We ran PET-MAD-S 1.6 (machine-learned potential) on monoclinic HfZr4Ti3Si8 (space group No. 6) (biaxial ε∥ = -1.5%, (001) plane) and found that its total energy per atom referenced to zero strain is 7.103 meV per atom and its mean in-plane normal stress in the tension-positive convention is -4.713 GPa. We ran EAM (force field) on orthorhombic Pt3Pd (space group No. 65) (uniaxial strain ε = -0.5% along [100]) and found that its total energy per atom referenced to zero strain is 0.235 meV per atom and its uniaxial stress (tension positive) is -0.976 GPa. When trigonal CdZnSSe (space group No. 156) (biaxial ε∥ = -1%, (0001) plane) is calculated with PET-OMAD-S (machine-learned potential), the total energy per atom referenced to zero strain is 1.427 meV per atom and the mean in-plane normal stress in the tension-positive convention is -0.995 GPa. We ran PBE+D3(BJ) on BiIn2SbTe6 (space group R3m) (-1% biaxial strain in the (001) plane) and found that its total energy per atom referenced to zero strain is 1.214 meV per atom and its mean in-plane normal stress in the tension-positive convention is -0.624 GPa. We ran GGA-PBEsol on triclinic In2PO5 (space group No. 2) (biaxial ε∥ = -1%, (001) plane) and found that its total energy per atom referenced to zero strain is 1.893 meV per atom and its mean in-plane normal stress in the tension-positive convention is -2.125 GPa. We ran PET-MAD-S 1.6 (machine-learned potential) on trigonal Ge3Si (space group No. 156) (uniaxial strain ε = -1.5% along [0001]) and found that its total energy per atom referenced to zero strain is 2.367 meV per atom and its uniaxial stress (tension positive) is -2.304 GPa. When monoclinic Zr3Ti3C2N4 (space group No. 8) (uniaxial strain ε = +2% along [010]) is calculated with PET-MAD-S 1.6 (machine-learned potential), the total energy per atom referenced to zero strain is 4.802 meV per atom and the uniaxial stress (tension positive) is 7.013 GPa. We ran PET-OMat-S (machine-learned potential) on orthorhombic Ta5NbN6 (space group No. 44) (biaxial ε∥ = +1.6%, (001) plane) and found that its total energy per atom referenced to zero strain is 10.71 meV per atom and its mean in-plane normal stress in the tension-positive convention is 9.073 GPa. We ran GGA-PBE on orthorhombic magnesium aluminum oxide (MgAl2O4) (space group No. 74) (ε_biax = +2.4% in the (010) plane, all other strains zero) and found that its total energy per atom referenced to zero strain is 15.32 meV per atom and its mean in-plane normal stress in the tension-positive convention is 10.15 GPa. We ran SevenNet-l3i5 (machine-learned potential) on monoclinic Pt8Ge3Si5 (space group No. 6) (biaxial ε∥ = -0.5%, (001) plane) and found that its total energy per atom referenced to zero strain is 0.299 meV per atom and its mean in-plane normal stress in the tension-positive convention is -0.594 GPa. When trigonal Ca3Zn6As3BiP2 (space group No. 157) (uniaxial strain ε = +0.8% along [11-20]) is calculated with GGA-PBE, the total energy per atom referenced to zero strain is 0.390 meV per atom and the uniaxial stress (tension positive) is 0.803 GPa. When GeSi3 (space group R3m) (+2.4% uniaxial strain along [0001]) is calculated with Tersoff (force field), the total energy per atom referenced to zero strain is 6.036 meV per atom and the uniaxial stress (tension positive) is 3.881 GPa. We ran MACE-MPA-0+D3(BJ) (machine-learned potential) on hexagonal MoSSe (space group No. 187) (ε_biax = -2.4% in the (0001) plane, all other strains zero) and found that its total energy per atom referenced to zero strain is 21.22 meV per atom and its mean in-plane normal stress in the tension-positive convention is -7.926 GPa. We ran PBEsol+D3(BJ) on tetragonal RbZn4As3 (space group No. 123) (uniaxial strain ε = +0.8% along [110]) and found that its total energy per atom referenced to zero strain is 0.203 meV per atom and its uniaxial stress (tension positive) is 0.383 GPa. We ran MACE-MPA-0 (machine-learned potential) on tetragonal LN (LiNbO3) (space group No. 99) (+3.38% shear deformation between [001] and [110]) and found that its total energy per atom referenced to zero strain is 0.938 meV per atom and its shear stress σs is 0.687 GPa. When cubic Ag3CdNiSe4 (space group No. 215) (uniaxial strain ε = +0.5% along [001]) is calculated with PET-OMat-S (machine-learned potential), the total energy per atom referenced to zero strain is 0.029 meV per atom and the uniaxial stress (tension positive) is 0.056 GPa. When orthorhombic CdHg2Te3 (space group No. 44) (biaxial ε∥ = -2.4%, (001) plane) is calculated with MACE-MPA-0 (machine-learned potential), the total energy per atom referenced to zero strain is 4.987 meV per atom and the mean in-plane normal stress in the tension-positive convention is -0.912 GPa. When orthorhombic Nb3ZrO8 (space group No. 65) (biaxial ε∥ = +3.6%, (010) plane) is calculated with SevenNet-l3i5 (machine-learned potential), the total energy per atom referenced to zero strain is 42.58 meV per atom and the mean in-plane normal stress in the tension-positive convention is 17.85 GPa. We ran PET-MAD-S 1.6+D3(BJ) (machine-learned potential) on orthorhombic zirconium titanate (ZrTiO4) (space group No. 65) (uniaxial strain ε = -0.75% along [001]) and found that its total energy per atom referenced to zero strain is 0.806 meV per atom and its uniaxial stress (tension positive) is -2.878 GPa. When orthorhombic AgInBi (space group No. 44) (uniaxial strain ε = -2% along [010]) is calculated with GGA-PBEsol (remark: doubtful), the total energy per atom referenced to zero strain is 0.981 meV per atom. We ran SevenNet-0 (machine-learned potential) on SnGeSi6 (space group R3m) (+2.4% biaxial strain in the (0001) plane) and found that its total energy per atom referenced to zero strain is 10.66 meV per atom and its mean in-plane normal stress in the tension-positive convention is 3.083 GPa. When orthorhombic Nb3CrN4 (space group No. 44) (biaxial ε∥ = -1.5%, (010) plane) is calculated with RPBE (remark: doubtful: it includes the strain energy of another functional's geometry), the total energy per atom referenced to zero strain is 28.80 meV per atom. We ran GGA-PBEsol on rhombohedral InAlPBi (space group No. 160) (biaxial ε∥ = -3%, (0001) plane) and found that its total energy per atom referenced to zero strain is 18.95 meV per atom and its mean in-plane normal stress in the tension-positive convention is -3.663 GPa. We ran GGA-PBEsol on rhombohedral CdZn3S2Se2 (space group No. 160) (biaxial ε∥ = -1.2%, (11-20) plane) and found that its total energy per atom referenced to zero strain is 2.354 meV per atom and its mean in-plane normal stress in the tension-positive convention is -1.423 GPa. We ran PET-OMat-S+D3(BJ) (machine-learned potential) on orthorhombic WMo3S8 (space group No. 25) (+3.6% shear deformation between [100] and [010]) and found that its total energy per atom referenced to zero strain is 0.869 meV per atom and its shear stress σs is 0.406 GPa. We ran CHGNet 0.3.0 (machine-learned potential) on trigonal GaAlN2 (space group No. 156) (ε_biax = +1% in the (0001) plane, all other strains zero) and found that its total energy per atom referenced to zero strain is 2.847 meV per atom and its mean in-plane normal stress in the tension-positive convention is 3.931 GPa. We ran GGA-PBEsol on zinc-blende ZnSe (space group F-43m) (+2% uniaxial strain along [111], other dimensions held) and found that its total energy per atom referenced to zero strain is 2.956 meV per atom and its uniaxial stress (tension positive) is 2.274 GPa. We ran PET-OMat-S (machine-learned potential) on trigonal FeCoNi (space group No. 156) (biaxial ε∥ = +0.5%, (0001) plane) and found that its total energy per atom referenced to zero strain is 0.647 meV per atom and its mean in-plane normal stress in the tension-positive convention is 1.842 GPa. We ran GGA-PBE on trigonal YAl5N6 (space group No. 156) (biaxial ε∥ = +4.5%, (11-20) plane) and found that its total energy per atom referenced to zero strain is 49.87 meV per atom and its mean in-plane normal stress in the tension-positive convention is 14.57 GPa. We ran MACE-MPA-0 (machine-learned potential) on monoclinic Zn2SSe (space group No. 8) (biaxial ε∥ = +1%, (100) plane) and found that its total energy per atom referenced to zero strain is 1.777 meV per atom and its mean in-plane normal stress in the tension-positive convention is 1.277 GPa. When rhombohedral Fe2Co (space group No. 155) (biaxial ε∥ = -1.5%, (0001) plane) is calculated with GGA-PBEsol (remark: doubtful), the total energy per atom referenced to zero strain is 10.09 meV per atom. We ran PET-MAD-S 1.6 (machine-learned potential) on trigonal AlB3N4 (space group No. 156) (biaxial ε∥ = -2%, (11-20) plane) and found that its total energy per atom referenced to zero strain is 14.61 meV per atom and its mean in-plane normal stress in the tension-positive convention is -17.26 GPa.